First-principles data

Q: What does CHGNet 0.3.0 (machine-learned potential) give for hexagonal ordered Hf0.5Ti0.5N (P-6m2, #187) (-1% biaxial strain in the (10-10) plane)?
A: The energy relative to the unstrained cell is 2.538 meV/atom and the mean in-plane stress, positive in tension is -4.058 GPa.

Task: estimate the PBE result for beta-tin monotelluride (+1.5% biaxial strain in the (001) plane).
Answer: energy relative to the unstrained cell 5.496 meV/atom and mean in-plane stress, positive in tension 1.661 GPa

Q: What does MACE-MPA-0 (machine-learned potential) give for orthorhombic Mn-Fe-Pd-Ni compound MnFePd3Ni3 (Amm2, #38) (+1.5% uniaxial strain along [010], other dimensions held)?
A: The energy relative to the unstrained cell is 2.135 meV/atom and the uniaxial stress, positive in tension is 3.391 GPa.

Q: What does MACE-MPA-0 (machine-learned potential) give for monoclinic Ni-Cu compound NiCu (C2/m, #12) (+2.4% shear strain between [001] and [010])?
A: The energy relative to the unstrained cell is 1.601 meV/atom and the shear stress is 1.876 GPa.

Task: estimate the PBE result for rutile WO2 (P42/mnm) (+1.2% biaxial strain in the (001) plane).
Answer: energy relative to the unstrained cell 6.353 meV/atom and mean in-plane stress, positive in tension 7.678 GPa

Q: What does LDA give for calomel (dimercury dichloride) (+2% biaxial strain in the (100) plane, other dimensions held)?
A: The energy relative to the unstrained cell is 5.035 meV/atom and the mean in-plane stress, positive in tension is 1.531 GPa.

Q: What does MACE-MPA-0 (machine-learned potential) give for tetragonal Sr2RuNbO6 (strontium ruthenium niobium oxide) (P4/mmm, #123) (+2% uniaxial strain along [110], other dimensions held)?
A: The energy relative to the unstrained cell is 3.995 meV/atom and the uniaxial stress, positive in tension is 4.722 GPa.

Q: What does PBE give for tetragonal LiScCoH5 (lithium scandium cobalt hydride) (P4/nmm, #129) (+3% biaxial strain in the (001) plane, other dimensions held)?
A: The energy relative to the unstrained cell is 6.030 meV/atom and the mean in-plane stress, positive in tension is 3.933 GPa.

Q: What does PET-OMat-S+D3(BJ) (machine-learned potential) give for trigonal magnesium sulphide (P3m1, #156) (+2% biaxial strain in the (0001) plane, other dimensions held)?
A: The energy relative to the unstrained cell is 7.410 meV/atom and the mean in-plane stress, positive in tension is 2.558 GPa.

Task: estimate the GFN1-xTB (tight binding) result for trigonal ordered BiTe0.5Se0.5 (P3m1, #156) (+0.75% biaxial strain in the (0001) plane).
Answer: energy relative to the unstrained cell 0.574 meV/atom and mean in-plane stress, positive in tension 0.428 GPa

Q: What does PBEsol give for tetragonal ordered Ge0.25Si0.75 (P-4m2, #115) (-3% biaxial strain in the (001) plane)?
A: The energy relative to the unstrained cell is 19.70 meV/atom and the mean in-plane stress, positive in tension is -5.216 GPa.

Task: estimate the SevenNet-l3i5 (machine-learned potential) result for PdNi3Si4 (Pm) (+1.2% uniaxial strain along [001]).
Answer: energy relative to the unstrained cell 0.481 meV/atom and uniaxial stress, positive in tension 1.019 GPa

Task: estimate the PBE result for β-trisilicon tetranitride (P63/m, #176) (+3% uniaxial strain along [11-20]) (remark: doubtful).
Answer: energy relative to the unstrained cell 9.291 meV/atom

Q: What does PET-MAD-S 1.6+D3(BJ) (machine-learned potential) give for an atomically thin sheet of LaOBiS2 (+2% biaxial strain in its plane)?
A: The energy relative to the unstrained cell is 8.079 meV/atom and the mean in-plane stress, positive in tension is 3.790 N/m.

Q: What does GFN1-xTB (tight binding) give for hexagonal ordered W0.5Mo0.5S2 (P-6m2, #187) (+2.25% biaxial strain in the (0001) plane) (remark: doubtful: it relaxed to a cell whose proportions differ from the given one's by over 8%)?
A: The energy relative to the unstrained cell is 11.19 meV/atom and the mean in-plane stress, positive in tension is 4.441 GPa.

Task: estimate the PBE result for monoclinic Sr-Hf-Al compound Sr3Hf3Al16 (C2/m, #12) (-3% biaxial strain in the (001) plane) (remark: doubtful).
Answer: energy relative to the unstrained cell 17.12 meV/atom

Task: estimate the PBE result for rhombohedral ordered Cd0.6Hg0.4Te (R3m, #160) (-1% biaxial strain in the (100) plane).
Answer: energy relative to the unstrained cell 1.475 meV/atom and mean in-plane stress, positive in tension -0.593 GPa

Task: estimate the MACE-MPA-0 (machine-learned potential) result for Hf3Zr2CN4 (R3m) (+1% biaxial strain in the (10-10) plane).
Answer: energy relative to the unstrained cell 3.598 meV/atom and mean in-plane stress, positive in tension 4.727 GPa

Task: estimate the PBE result for Ge5Si3 (P3m1) (+2% biaxial strain in the (0001) plane).
Answer: energy relative to the unstrained cell 9.270 meV/atom and mean in-plane stress, positive in tension 3.189 GPa

Task: estimate the PBE result for cubic perovskite CsCaF3 (Pm-3m) (+1.12% shear strain between [110] and [001]).
Answer: energy relative to the unstrained cell 0.179 meV/atom and shear stress 0.265 GPa

Task: estimate the Tersoff (force field) result for Ge3Si (P3m1) (+3.6% uniaxial strain along [11-20], other dimensions held).
Answer: energy relative to the unstrained cell 13.76 meV/atom and uniaxial stress, positive in tension 5.444 GPa

Q: What does Vashishta (force field) give for 14H-carborundum (+3% biaxial strain in the (10-10) plane, other dimensions held)?
A: The energy relative to the unstrained cell is 28.15 meV/atom and the mean in-plane stress, positive in tension is 13.26 GPa.

Task: estimate the MACE-MPA-0 (machine-learned potential) result for orthorhombic ZrRuCo5Ge6 (zirconium ruthenium cobalt germanide) (Cmm2, #35) (+3% biaxial strain in the (010) plane, other dimensions held).
Answer: energy relative to the unstrained cell 29.59 meV/atom and mean in-plane stress, positive in tension 10.36 GPa

Q: What does PBE+D3(BJ) give for trigonal Zn2PCl (P3m1, #156) (+3% biaxial strain in the (0001) plane)?
A: The energy relative to the unstrained cell is 15.93 meV/atom and the mean in-plane stress, positive in tension is 3.599 GPa.